Q: What does HSE06 on r²SCAN geometries give for a Ga atom (bonded to 5 O; 3.74 Å from the defect) at interstitial H (charge -1; as a hydroxyl; nearest metals Ga at 2.4 Å, Ga at 2.6 Å, Ga at 3.0 Å, Ga at 3.4 Å and Ga at 3.4 Å) in glassy Ga2O3 (remark: such values missed their lab check; a learned potential made the glass; metals trap two of the electrons; includes a lasting rearrangement of the glass)?
A: The C_Q (e²qQ/h) of ⁷¹Ga is -23.6 MHz.

Task: estimate the ωB97X-D3(BJ) result for the product complex of the gas-phase ligand exchange Ru(CH3)F4 + Al(CH3)3 → Ru(CH3)2F3 + Al(CH3)2F (quartet).
Answer: Al–F separation for the bond created by the reaction 1.68 Å and aluminum-fluorine bond order from Mayer analysis for the bond that the reaction forms 0.93

Q: What does ωB97M-V/SMD//B3LYP-D4 give for the splitting of Ti(OH)2F-OTi(OH)3 (TiO2 model cluster) at the Ti–O bond by H2O2 (its O–O bond remaining unbroken) under aqueous conditions (3 additional explicit waters, etchant concentration 1 mol/L, via initial coordination of the entering group to the metal) (remark: this method missed its lab check; includes the metal's uptake of water; the metal may hold too few waters; forms with a further bridge, which can be much lower, were left out)?
A: The relative electronic energy of the pre-reactive complex (separated reactants set to zero) is -89.0 kJ/mol, the relative electronic energy of TS1 (Ti–O formation and H transfer, separated reactants set to zero) is -72.9 kJ/mol, the electronic energy of intermediate I1 (bond retained, non-aqua ligand newly attached to the metal) measured from the separated-reactant limit is -107.0 kJ/mol, the ΔE_elec of the H-transfer transition state TS2 vs. separated reactants is -99.3 kJ/mol, the electronic energy of the second intermediate (bond intact, new non-water ligand on the metal) relative to separated reactants is -138.5 kJ/mol and the TS3 electronic energy (H transfer, vs. free reactants) is -79.2 kJ/mol.

Task: estimate the r²SCAN result for one impact of a neutral 25 eV Kr atom on adsorbate-free W(110) (normal incidence, impact line 0.87 Å from a top W atom and 0.84 Å from another W atom 2.1 Å below the top, slab at 0 K, at peak force on the projectile) (remark: not checked against measurements; one trajectory, not a mean).
Answer: potential energy change ΔE_pot from the resting slab and far-off projectile 15.12 eV

Task: estimate the LAK on r²SCAN+rVV10 geometries result for γ-InSe (R3m) with Cl on 2% of the Se sites (3.4×10²⁰ cm⁻³) (bulk layered crystal, periodic array of neutral dopants, site beside 3 In (in its layer's upper half, along z), at the undoped r2SCAN+rVV10 lattice, no spin-orbit coupling) (remark: the same calculation in HSE06 missed its lab check).
Answer: c-axis electron conductivity mass of the pristine host under equivalent rigid-band n-type doping 0.295 mₑ and in-plane (⊥ c) electron optical mass for the rigid-band host at equal carrier concentration 0.337 mₑ

Task: estimate the ωB97X-D3(BJ) result for the gas-phase adduct of BBr3 with HN(CH3)2 preceding protonolysis to BBr2N(CH3)2 and HBr (S = 0).
Answer: ΔS(298 K, 1 bar) relative to separated reactants -176.4 J/(mol K) and Hirshfeld group charge Q of the atoms originating from the first reactant -0.40 e

Task: estimate the HSE06 on r²SCAN geometries result for an O atom (bonded to 2 In and 2 Zn; 3.05 Å from the defect) at an O vacancy (charge 0; the missing O was bonded to 3 In and 1 Zn; nearest metals In at 1.8 Å, Zn at 2.1 Å, In at 2.3 Å, In at 2.3 Å and Ga at 3.3 Å) in amorphous indium gallium zinc oxide with an atomic ratio of In:Ga:Zn = 2:1:1 (remark: such values missed their lab check; a learned potential made the glass; the sign means little, as η is near 1).
Answer: ¹⁷O C_Q -2.37 MHz

Q: What does optB88-vdW//rev-vdW-DF2 give for the dissociation step SiH3N(CH3)2(a) → N(CH3)2(a) + SiH3(a) on the Si-terminated CoSi2(111) slab with extra Si preadsorbed at an areal density of 16.1 nm⁻² (simulation cell of 1.12 nm² in the surface plane) (remark: the same calculation in rev-vdW-DF2 missed its lab check on clean surfaces' barriers; the clean surface's value is doubtful)?
A: The transition-state energy relative to that on the clean surface, both referenced to the gas phase is -0.13 eV.

Q: What does rev-vdW-DF2 give for Ru(cod)(CO)3 adsorbed on Ru(0001) precovered with 7.5 CO per nm² (1.59 nm² cell, cod: 1,5-cyclooctadiene) (remark: a ligand is bound by another atom than usual)?
A: The minimum Ru-Ru bond length between adsorbate and surface is 2.84 Å, the minimum adsorbate–surface C–Ru distance is 1.99 Å, the minimum adsorbate–surface O–Ru distance is 2.18 Å, the longest Ru–C bond in the adsorbed species is 2.31 Å, the longest intra-adsorbate C-C bond length is 1.54 Å and the longest Ru–O bond in the adsorbed species is 2.35 Å.

Task: estimate the RPBE+D4 result for Al solute at the Ir(111)∥BLG coincidence-lattice interface (solute coverage of one atom per 0.83 nm², surface unit cells matched 13:16, relative rotation 13.9°, -0.5% and -0.5% strain on graphene) (remark: not checked against measurements; an idealized interface, with no sites tried inside the graphene).
Answer: lowest segregation energy, referenced to a substitutional site in bulk Ir (negative values favour segregation) -0.48 eV

Task: estimate the HISS result for interstitial O in amorphous In-Ga-Zn oxide (In:Ga:Zn = 4:1:1) (at a site where it rests at charge 0 as a peroxide ion, with O bonded to Zn at 2.01 Å, In at 2.21 Å, In at 2.65 Å, and O bonded to In at 2.20 Å, In at 2.26 Å) (remark: a learned potential made the glass; not checked against measurements, and a related check on crystals missed; a single hole may be bound too weakly; one site in one model; includes a lasting rearrangement of the glass).
Answer: (0/−1) level's depth below the conduction band minimum 0.34 eV and (−1/−2) level's depth below the conduction band minimum 1.34 eV

Task: estimate the r²SCAN+rVV10 result for a C atom (bonded to O and Mo; one of 2 alike) of intact adsorbed Mo(CO)6 on bare Ta(110) (coverage 0.81 per nm²).
Answer: C-O bond distance 1.15 Å, C-Mo bond distance 2.00 Å and vertical offset Δz from the highest non-H atom of the pre-adsorption surface 3.6 Å

Task: estimate the LAK on r²SCAN geometries result for an O atom (neighbours Ga at 1.89 Å (which has 4 O), Ga at 2.00 Å (5 O), Ga at 2.01 Å (4 O), In at 2.43 Å (6 O); 2.69 Å from the defect) at an O vacancy holding one H (charge 0; as H on metal; the missing O was bonded to 2 Ga; nearest metals Ga at 1.7 Å, Ga at 2.1 Å, Ga at 2.7 Å, Zn at 2.8 Å and Zn at 3.1 Å) in amorphous indium gallium zinc oxide with an atomic ratio of In:Ga:Zn = 1:4:1 (remark: a learned potential made the glass; it may ionize in a larger cell; this form is never the stable one in HSE06).
Answer: spin-up minus spin-down s-electron count in the atomic PAW sphere 0.009 electrons and p spin population ρp inside the atom's PAW sphere 0.041 electrons

Task: estimate the r²SCAN on HSE06 geometries result for an iridium-for-silicon substitution (Ir_Si) in 3C-SiC (3C polytype, charge 0, spin 1/2, about Cs symmetry, nucleus: C with 3 Si at 1.87 to 1.91 Å and 1 Ir at 2.00 Å, 2.0 Å from the atom with the most spin) (remark: probably depends on the cell's size).
Answer: atomic spin population (Voronoi partitioning) 0.051 electrons

Task: estimate the r²SCAN on r²SCAN+rVV10 geometries result for the reaction Si-O + NH3 → Si-NH2 + H-O of one molecule with one Si-O bond in HfSiO4 with an amorphous structure (for cleavage of an individual 1.59 Å Si–O bond chosen for a low-lying transition state, target Si bearing 4 O, departing O shared by 1 Si and 1 Hf, bridging angle 117°) (remark: barely checked against measurements; a learned potential made the glass; other bonds change too; probably about 0.2 eV too low, to judge by coupled cluster on molecules; the search is unsure in glasses with a metal; the attacked bond doesn't fully break).
Answer: transition-state energy relative to the gas-phase molecule and pristine glass 0.21 eV

Task: estimate the r²SCAN+rVV10 result for the reaction H2O(g) → OH* + H* (dissociative adsorption) at the two atoms of one dimer (bare As and bare As) on bare InAs(001)-β2(2×4) (top dimer, 2.96 nm² surface cell) (remark: this method missed its lab check on barriers; a higher saddle may lie on the way; the adsorbed state is at another site).
Answer: Ea from the adsorbed state 2.75 eV

Q: What does r²SCAN-D4//ωB97X-D3(BJ) give for the gas-phase proton-transfer reaction PtHCl(CO)2 + H2 → PtH2(CO)2 + HCl (remark: the same calculation in ωB97M-V missed its lab check on activation energies)?
A: The 298 K activation enthalpy for the singlet channel measured from the separated-reactant asymptote is 113.5 kJ/mol.

Q: What does r²SCAN-D4/SMD//B3LYP-D4 give for the aqueous cleavage of the Zr-O bond of ZrF3-OSi(OH)3 (a cluster model of a silicate of Zr) by HF (3 further explicit waters, etchant at 1 mol/L, a path on which the metal first binds the new group) (remark: this method missed its lab check; the metal has fewer neighbors than in many solids, so may react far more easily than its film; the metal may hold too few waters; ωB97M-V's barriers on metals are below measured ones; forms with a further bridge, which can be much lower, were left out)?
A: The free energy of activation ΔG_act (25 °C, max. rise from reactants or any prior minimum) is 36.0 kJ/mol and the log10 k (Eyring, per bond, k in s⁻¹, 25 °C, 1 M etchant) is 6.5.

Task: estimate the r²SCAN ΔSCF on r²SCAN+rVV10 geometries result for an I atom (bonded to Si, and to Si of the surface) of intact adsorbed SiI4 on bare NiSi(010), in the setting Pnma, whose b is the shortest axis (coverage 0.89 per nm²) (remark: its lab check passed, but had no case like this; the thin slab distorts; the surface is metastable, as it has a lower form; partly dissociated, with a bond stretched by over 18%; at best metastable, as a reacted form is lower).
Answer: I 3d5/2 BE (vs. EF, one-point calibration to experiment) 619.84 eV

Q: What does r²SCAN+rVV10 give for Bi on In's site in In3AlAs4 in P-43m (an ordered alloy)?
A: The unpaired-electron count n_unp at a net charge of +2 is 0.0, the unpaired-electron count n_unp at a net charge of +1 is 1, the unpaired-electron count n_unp at a net charge of 0 is 0.0 and the μ_Bi in the PAW sphere at defect charge state q = +1 is -0.01 μB.

Q: What does PBEsol on r²SCAN geometries give for an iron-for-nickel substitution (Fe_Ni) in NiSi2 in No. 225 (Δμi ≤ 0 and vacancy E_f ≥ 0 as the only bounds on the rich limits, no limits from other compounds) (remark: not checked against measurements)?
A: The Fe impurity formation energy in the Ni-rich limit, referenced to bulk Fe is -0.83 eV and the Fe impurity formation energy in the Si-rich limit, referenced to bulk Fe is -2.18 eV.

Task: estimate the optB88-vdW//rev-vdW-DF2 result for the elementary step SiCl2I2* + * → SiClI2* + Cl* on Mo5Si3(110) with Si termination (remark: not checked against measurements).
Answer: ΔrE for separately adsorbed species -1.72 eV

Task: estimate the rev-vdW-DF2 result for Al(CH3CH(CH2)CH3)Cl2(ads) on Al-terminated ZrAl3(110) in the D0₂₃ structure (remark: this method missed its lab check).
Answer: adsorption energy E_ads (negative = bound) -2.10 eV and energy of formation from Al(s), CH4(g), HCl(g) and H2(g) -1.71 eV

Task: estimate the harmonic transition-state theory on r²SCAN+rVV10//rev-vdW-DF2 result for the dissociation of adsorbed SiH2Cl2 into adsorbed SiHCl2 and H on CO-precovered Co/Si-terminated CoSi(100) (3.4 CO/nm²) (simulation cell of 1.17 nm² in the surface plane) (remark: the same calculation in rev-vdW-DF2 missed its lab check on clean surfaces' barriers; the slab's lower magnetic state isn't used).
Answer: log10 of the forward rate coefficient in s⁻¹ at 200 °C 10.2, log10 of the forward rate coefficient in s⁻¹ at 300 °C 10.7, log10 of the forward rate coefficient in s⁻¹ at 400 °C 11.1, log10 of the reverse reaction rate per site in s⁻¹ at unit coverages and 300 °C 10.2 and log₁₀ of the reaction probability per gas-surface collision at 300 °C, without blocking by the layer 0.0

Q: What does RPBE give for an isolated Co adatom on Cu(111) covered with 0.25 ML of Cl (remark: the same calculation in r2SCAN+rVV10 missed its lab check on metal adatoms; the added element's arrangement is assumed)?
A: The Eb of the adatom relative to the free atom (negative = bound) is -3.364 eV.

Task: estimate the LC-ωPBE-D3(BJ)/SMD//B3LYP-D4 result for HF2⁻-induced splitting of TaO(OH)2-OTaO(OH)2 (Ta2O5 model cluster) at its Ta–O bond under aqueous conditions (no additional explicit H2O molecules, 1 mol/L etchant, path in which the incoming group first binds to the metal) (remark: this method missed its lab check; in ωB97M-V/SMD it lies below a neighboring minimum, so is no barrier from that side; includes the metal's uptake of water; the metal may hold too few waters; with so few waters the separated reactants lie too high, so the etchant seems too reactive; forms with a further bridge, which can be much lower, were left out).
Answer: ΔG(TS2, Ta–F formation + H transfer) vs. separated reactants at 25 °C -43.3 kJ/mol

Q: What does HSE06 on r²SCAN geometries give for an O atom (bonded to 2 In and 1 Ga; 2.90 Å from the defect) at an O vacancy (charge 0; the missing O was bonded to 1 In, 1 Ga and 2 Zn; nearest metals Ga at 1.7 Å, Zn at 2.0 Å, In at 2.4 Å, Zn at 2.5 Å and Ga at 3.2 Å) in amorphous indium gallium zinc oxide with an atomic ratio of In:Ga:Zn = 3:2:1 (remark: such values missed their lab check; a learned potential made the glass)?
A: The ¹⁷O C_Q is 5.36 MHz.

Task: estimate the HSE result for interstitial Li in FeSi-type RuSi in P213 (remark: an unsure finite-size correction; a lower state may be missing; spin-orbit coupling matters here, and is left out; a less sure level; a level near a band edge may be too shallow; the carriers may be the host's own; this method missed its lab check).
Answer: (+1/0) level relative to the valence band maximum 0.47 eV and (+1/0) level's depth below the conduction band minimum 0.27 eV

Q: What does HSE give for an O vacancy with 2 N in place of 2 O beside it near the interface of Al2O3 on As-terminated In0.5Ga0.5As(001) (1.0 Å into the amorphous Al2O3 from interface 1, the upper As-terminated (001) face of In0.5Ga0.5As against Al2O3) (remark: one site in one model; a metastable level; includes a wider rearrangement of the stack; this method missed its lab check)?
A: The trap energy ET − EV for the -1/-2 transition, with respect to the In0.5Ga0.5As valence band is 0.06 eV.

Q: What does r²SCAN give for an O atom (bonded to 3 Ga; 2.65 Å from the defect) at an O vacancy holding two H (charge 0; as two H on metals; the missing O was bonded to 2 In and 2 Ga; nearest metals Ga at 2.0 Å, Ga at 2.0 Å, In at 2.6 Å, In at 2.6 Å and Ga at 3.5 Å) in amorphous In-Ga oxide (In:Ga = 2:1) (remark: such values missed their lab check; a learned potential made the glass)?
A: The ¹⁷O C_Q is 4.67 MHz and the asymmetry parameter η of the electric field gradient tensor is 0.78.

Task: estimate the r²SCAN+rVV10 result for α-quartz SiO2(10-10) with 7.6 vicinal silanols per nm², after adsorbing 0.8 HF per nm² (1.31 nm² cell).
Answer: total number of ruptured back bonds in the cell 0

Q: What does LAK on r²SCAN geometries give for InN (space group P63mc) doped with 2.0×10²¹ cm⁻³ Ge (6.25% of the In sublattice) (periodically doped with neutral impurities, r2SCAN cell parameters from before doping, excluding SOC) (remark: the same calculation in HSE06 missed its lab check)?
A: The c-axis electron conductivity mass of the pristine host under equivalent rigid-band n-type doping is 0.532 mₑ and the in-plane (⊥ c) electron optical mass for the rigid-band host at equal carrier concentration is 0.569 mₑ.